* Fm-3m Pt(110)/P6_3/mcm Hf5Ge3(10-10) stack: r2SCAN+rVV10 work of separation W_sep 5.81 J m-2, smallest cross-interface atomic separation 2.46 angstrom, contact potential Vc 1.69 eV